DFT results

compound	space group	case	method	density of states within about 0.4 eV of the Fermi level [states/eV per atom]
Ba$_7$Ca	Fm-3m	La$_{\mathrm{Ca}}$, substitution level 1/4	HSE06	1.475